Calculated properties

wurtzite AlN alloyed with Ga and La at 4.17% and 4.17% of the cation sites, respectively, cell relaxed to zero stress, single Al44Ga2La2N48 SQS, all units switched together via the layered hexagonal phase by HSE06 on r2SCAN+rVV10 geometries -> calculated bandgap energy (at the transition state) 3.91 eV
hydroxylated α-Al2O3(1-102), with 4.1 terminal OH and 4.1 bridging OH per nm², after replacing 8.2 OH per nm² by Br, removal of one surface atom as AlBr3(g), 1.22 nm² cell by rev-vdW-DF2//r2SCAN+rVV10 (remark: not checked against measurements; a rebuilt layer, which a real surface needn't reach; an upper bound; the starting surface has a lower form) -> E_removal (easiest site found, any ligands from the surface) 2.92 eV
gas-phase reaction Ge(OAc)2 → Ge(OAc) + OAc by a collision-limit estimate on CCSD(T)//PBE0-D3(BJ) (remark: not checked against measurements; the program warned about an electronic state) -> log10 k∞ (s⁻¹), upper bound, 200 °C -25.8, log10 k∞ (s⁻¹), upper bound, 300 °C -17.9, log10 k∞ (s⁻¹), upper bound, 400 °C -12.4
H diffusion along the Σ7 (0001) twist grain boundary in hcp Ru by RPBE (remark: the same calculation in r2SCAN missed its lab check) -> segregation energy relative to the most stable site in bulk Ru (negative = favourable) -0.19 eV
missing O atom with N added, near the boundary of amorphous HfO2 on amorphous In3GaZn2O8, 0.5 angstroms inside the In3GaZn2O8 (amorphous) from interface 1 by HSE06 (remark: one site in one model; shallow levels aren't counted; the passivant doesn't stay bonded at the defect; includes a wider rearrangement of the stack; a more oxidized form may be more stable) -> stable charge state at the VBM of amorphous In3GaZn2O8 5 e
zinc blende ZnS(110), unpassivated, etch step *Zn + *SH + HCl(g) → *Zn-Cl + H2S(g) (HCl turning SH into H2S; once the site has reacted with 1 HCl), simulation cell with a 1.22 nm² cross-section parallel to the surface by rev-vdW-DF2//r2SCAN+rVV10 (remark: not checked against measurements; a barrierless path may exist; a better way to the gas may need less; a higher saddle may lie on the way) -> overall activation energy with desorption included, taken as the largest climb from any state to a later one 0.89 eV
RuAl(001)/KNbO3(001)/RuAl(001) capacitor (P4mm film, Ru-terminated electrodes) under short-circuit boundary conditions, film of 16 cation layers, bottom termination NbO2, top termination KO, CsCl-structure RuAl electrodes matched to the film lattice, ideal abrupt interfaces, single-domain by LDA on r2SCAN+rVV10 geometries (remark: not checked against measurements; the electrode is strained by up to 5.8%) -> net energy change on reversing the polarization from down to up 0.04 J/m^2
a shorted capacitor of polar (Pca21) ZrO2 (001) between Mo(110) electrodes, 8 cation planes thick, bcc Mo strained to fit the film, abrupt single-domain model, polarization counted from cubic fluorite, with 1/2 O removed and 1/2 N added for each outermost cation at its top interface, polarized away from the top interface by RPBE on r2SCAN+rVV10 geometries (remark: not checked against measurements) -> top-contact Schottky barrier for electrons minus that of the stoichiometric contact -0.12 eV
an extra Cd atom in amorphous Si3N4, Fermi level at mid-gap by r2SCAN+rVV10 on r2SCAN geometries (remark: not checked against measurements; a learned potential made the glass; no lower charge was tried; the guest binds to a flaw of the glass in some cells) -> energetically favoured charge state 0.00 e
nitrogen-vacancy–hydrogen complex near the interface of SiO2-capped polar GaN, 5.9 Å deep in GaN, interface 2, N-face (000-1) GaN/SiO2 by HSE06 (remark: one site in one model; the passivant doesn't stay bonded at the defect; its depth differs with its charge) -> net spin magnetic moment in charge state +4 0.00 Bohr magnetons, nearest-neighbor distance of the H atom, to N, charge state +4 1.014 Å, Q(H) from IAO analysis, charge state +4 0.27 e
the aqueous reaction Si(OH)3(N(CH3)(SiH3)) + HF → SiH3(NHCH3) + SiF(OH)3, undissociated molecules at 1 mol/L in pure water, no explicit solvent by ωB97M-V/C-PCM//B3LYP-D4 (remark: checked against only a few measurements) -> Gibbs free energy change for the reaction at 25 °C -79.1 kJ/mol
Al self-diffusion along the coincidence interface of Al(111) with N-terminated TiN(111), commensurate 13:12 interface supercell, rotated 16.1°, TiN strained -1.7%/-1.7% by r2SCAN (remark: this method missed its lab check; an idealized interface; the clean interface may be only metastable) -> aluminum vacancy formation energy 0.29 eV, formation energy E_f of the Al self-interstitial defect 2.04 eV
F-terminated α-cristobalite SiO2(101) (4.9 F nm⁻²), etch step (*O)SiF3 + CF3(g) → *O• + SiF3(CF3)(g) (CF3• breaking the last Si-O back bond, from the Si side; once the site has reacted with 2 HF), computational cell spanning 1.63 nm² in the surface plane by HSE06-D3(BJ)//r2SCAN+rVV10 (remark: this method missed its lab check on barriers; a lower path may exist; semilocal DFT tends to lower or remove radicals' barriers) -> ΔE‡ relative to the adsorbed reactants 2.73 eV, ETS (relative to separated reactants) 2.63 eV, ΔE‡_rev (adsorbed products → TS) 0.33 eV, effective barrier (largest energy rise from an earlier to a later state along the pathway, including desorption) 2.77 eV
amorphous InGaZnO4 of low density (4.75 g/cm³), O atom (neighbours Ga at 1.84 Å (which has 4 O), In at 2.09 Å (4 O), In at 2.14 Å (5 O); 2.75 Å from the defect) at an O vacancy (charge +2; the missing O was bonded to 2 In and 1 Ga; nearest metals In at 2.1 Å, In at 2.3 Å, Ga at 2.7 Å, Ga at 3.3 Å and Ga at 3.9 Å) by r2SCAN with half a core hole (remark: such values missed their lab check; a learned potential made the glass) -> defect-induced shift of the same atom's O K-edge onset -0.60 eV, shift of the intensity-weighted mean energy of the O K-edge absorption vs. the same atom with the defect absent -0.19 eV
As-vacancy defect close to the Al2O3-on-GaAs(001) interface (GaAs termination: Ga), at 4.7 Å into GaAs off interface 1, the cation-terminated GaAs (001) upper face bordering Al2O3, with bonds to 4 Ga by r2SCAN (remark: one site in one model; a metastable level in HSE06; the defect moves or rebonds away from this site; the same calculation in HSE06 missed its lab check) -> thermodynamic charge transition level ε(-1/-2) referenced to the GaAs valence band maximum 0.74 eV, thermodynamic charge transition level ε(-2/-3) referenced to the GaAs valence band maximum 0.60 eV
metathesis reaction Rh(CH3)F5 + Al(CH3)3 → Rh(CH3)2F4 + Al(CH3)2F in the gas phase by CCSD(T)//ωB97X-D3(BJ) (remark: not checked against measurements; a large T1 diagnostic; a species has a lower, rearranged form; a species is a high-lying quartet, not what would really form) -> ΔH of reaction at 298 K -418.5 kJ/mol